LDA run on Al3P2As (P-4m2, no. 115), neutral missing Al atom (site 1 of 4), supercell size: 48 atoms (remark: doubtful) finished: total spin magnetic moment of the cell = 0.001 Bohr magnetons, maximum local spin moment = 0.000 Bohr magnetons
PBEsol run on BeZn3Te4 (P3m1, no. 156), Al on the Be site, site fraction 1/4 (remark: doubtful: the moment doesn't fit the electron count, so bands are partly filled on this k-mesh) finished: total spin magnetic moment of the cell = 0.666 Bohr magnetons, maximum local spin moment = 0.077 Bohr magnetons
optPBE-vdW run on MgZnS2 (P3m1), Cu substituting for Mg, 1 in 9 finished: total spin magnetic moment of the cell = 0.998 Bohr magnetons, maximum local spin moment = 0.355 Bohr magnetons
r2SCAN+rVV10 run on Mg2CrCo3S8 (R-3m, no. 166), Zn on the Co site, site fraction 1/6 (remark: not the ground state; doubtful: the moment doesn't fit the electron count, so bands are partly filled on this k-mesh) finished: total spin magnetic moment of the cell = 5.222 Bohr magnetons, maximum local spin moment = 2.774 Bohr magnetons
LDA run on Mg4Zn3O7 (Imm2, no. 44), N on the O site (site 4 of 7), doped with 7.14% nitrogen finished: total spin magnetic moment of the cell = 1 Bohr magnetons, maximum local spin moment = 0.422 Bohr magnetons
BEEF-vdW run on orthorhombic zinc silicon nitride (Pna21, no. 33), Nb on the Si site, site fraction 1/8 finished: total spin magnetic moment of the cell = 0.999 Bohr magnetons, maximum local spin moment = 0.687 Bohr magnetons
PBEsol run on B-niobium(V) oxide, Sc on the Nb site, site fraction 1/8 finished: total spin magnetic moment of the cell = 1.979 Bohr magnetons, maximum local spin moment = 0.644 Bohr magnetons
PBEsol run on Mn3GeSn2 (P6/mmm), Mg substituting for Sn, 1 in 12 (remark: doubtful) finished: total spin magnetic moment of the cell = 39.63 Bohr magnetons
r2SCAN run on InNbO3, neutral In-on-Nb antisite defect in a sheet, supercell size: 30 atoms finished: total spin magnetic moment of the cell = 2 Bohr magnetons
PBEsol run on CsMnCl3 (Pm-3m), neutral H interstitial, 30-atom cell finished: total spin magnetic moment of the cell = 1 Bohr magnetons, maximum local spin moment = 4.303 Bohr magnetons
r2SCAN run on TaVO5 (Pnma, no. 62), Pb on the vanadium site, site fraction 1/4 finished: total spin magnetic moment of the cell = 1 Bohr magnetons, maximum local spin moment = 0.678 Bohr magnetons
PBEsol run on CdZnI4 (P-4m2), Cu substituting for Zn, 1 in 4 (remark: doubtful) finished: total spin magnetic moment of the cell = 0.333 Bohr magnetons, maximum local spin moment = 0.117 Bohr magnetons
r2SCAN+rVV10 run on YSc5InN7 (R3m, no. 160), Pb on the Sc site (site 2 of 5), site fraction 1/15 finished: total spin magnetic moment of the cell = 1 Bohr magnetons, maximum local spin moment = 0.198 Bohr magnetons
TASK run on InSiTe3 (P-31m, no. 162), Mo on the In site, site fraction 1/6 finished: total spin magnetic moment of the cell = 3.009 Bohr magnetons, maximum local spin moment = 2.684 Bohr magnetons
Hartree-Fock run on alpha-tellurium dioxide, Bi on the Te site, site fraction 1/8 finished: total spin magnetic moment of the cell = 1 Bohr magnetons, maximum local spin moment = 0.358 Bohr magnetons
r2SCAN+D3(BJ) run on SbTe (P-3m1, no. 164), Mn on the Sb site (site 1 of 3), site fraction 1/18 (remark: doubtful: the moment doesn't fit the electron count, so bands are partly filled on this k-mesh) finished: total spin magnetic moment of the cell = 4.223 Bohr magnetons, maximum local spin moment = 4.463 Bohr magnetons
MS1 run on chalcopyrite cadmium germanium arsenide (I-42d, no. 122), W on the Ge site, site fraction 1/8 (remark: doubtful: the moment doesn't fit the electron count, so bands are partly filled on this k-mesh) finished: total spin magnetic moment of the cell = 1.521 Bohr magnetons, maximum local spin moment = 0.889 Bohr magnetons
r2SCAN+rVV10 run on zincblende zinc(II) oxide, Pd on the Zn site, site fraction 1/16 finished: total spin magnetic moment of the cell = 2.031 Bohr magnetons, maximum local spin moment = 1.136 Bohr magnetons
r2SCAN run on InGa6P7 (R3m, no. 160), neutral missing Ga atom (site 5 of 6), supercell size: 42 atoms (remark: doubtful: the moment doesn't fit the electron count, so bands are partly filled on this k-mesh) finished: total spin magnetic moment of the cell = 2.103 Bohr magnetons, maximum local spin moment = 0.324 Bohr magnetons
r2SCAN+D3(BJ)-ATM run on β-NaFeO2-type zinc germanium nitride, Ag on the Zn site, site fraction 1/8 finished: total spin magnetic moment of the cell = 1 Bohr magnetons, maximum local spin moment = 0.257 Bohr magnetons
mTASK run on Cd3Zn2Se4Te (Imm2, no. 44), neutral Te-on-Cd antisite defect (next to 2 Se and 2 Te), supercell size: 30 atoms (remark: doubtful: the moment doesn't fit the electron count, so bands are partly filled on this k-mesh) finished: total spin magnetic moment of the cell = 0.659 Bohr magnetons, maximum local spin moment = 0.234 Bohr magnetons
r2SCAN run on wurtzite zinc(II) selenide (P63mc, no. 186), Ta on the Zn site, doped with 6.25% tantalum finished: total spin magnetic moment of the cell = 2.926 Bohr magnetons, maximum local spin moment = 1.527 Bohr magnetons
SCAN+rVV10 run on InAl2P2As (P63mc, no. 186), Si on the As site, site fraction 1/8 (remark: doubtful: the moment doesn't fit the electron count, so bands are partly filled on this k-mesh) finished: total spin magnetic moment of the cell = 0.556 Bohr magnetons, maximum local spin moment = 0.095 Bohr magnetons
PBEsol run on PtS (platinum monosulfide) (P42/mmc, no. 131), Mo on the Pt site, doped with 5% molybdenum (remark: doubtful: the cells may differ in a second way, such as a distortion that only some of them made, so their differences needn't come from the stated change) finished: total spin magnetic moment of the cell = 0.348 Bohr magnetons, maximum local spin moment = 0.172 Bohr magnetons
AK13 run on K2PbO2 (P-1), N substituting for O (site 1 of 4), 1 in 16 finished: total spin magnetic moment of the cell = 1 Bohr magnetons, maximum local spin moment = 0.607 Bohr magnetons
r2SCAN run on Sr3CoRuO6 (R-3c, no. 167), Fe on the Ru site, site fraction 1/4 finished: total spin magnetic moment of the cell = 20 Bohr magnetons, maximum local spin moment = 2.683 Bohr magnetons
PBEsol+D3 run on Ga8Se3S5 (P1, no. 1), neutral missing Ga atom (site 2 of 8), supercell size: 32 atoms (remark: doubtful: the moment doesn't fit the electron count, so bands are partly filled on this k-mesh) finished: total spin magnetic moment of the cell = 0.714 Bohr magnetons, maximum local spin moment = 0.241 Bohr magnetons
PBEsol run on cubic calcium metasilicate perovskite (Pm-3m, no. 221), Au on the Ca site, site fraction 1/8 (remark: doubtful: the moment doesn't fit the electron count, so bands are partly filled on this k-mesh) finished: total spin magnetic moment of the cell = 0.672 Bohr magnetons, maximum local spin moment = 0.265 Bohr magnetons
HSE12 run on Pt7Cu (Fm-3m, no. 225), Fe on the Pt site (next to 12 Pt), site fraction 1/28 (remark: doubtful) finished: total spin magnetic moment of the cell = 15.53 Bohr magnetons
r2SCAN run on Al5NP4 (I-4, no. 82), neutral missing Al atom (next to 1 N), supercell size: 30 atoms finished: total spin magnetic moment of the cell = 0.998 Bohr magnetons, maximum local spin moment = 0.232 Bohr magnetons
mBJ run on tetragonal zircon BVO (I41/amd, no. 141), W on the vanadium site, doped with 25% tungsten finished: total spin magnetic moment of the cell = 1 Bohr magnetons, maximum local spin moment = 0.457 Bohr magnetons
r2SCAN run on SrHfO3 (strontium hafnate) (R-3c, no. 167), Sb on the Hf site, site fraction 1/6 finished: total spin magnetic moment of the cell = 1 Bohr magnetons, maximum local spin moment = 0.225 Bohr magnetons